Task: estimate the r²SCAN result for Pd3Co2 in Cmmm, no. 65 (parallel (FM) spin order).
Answer: net moment 1.01 μB/atom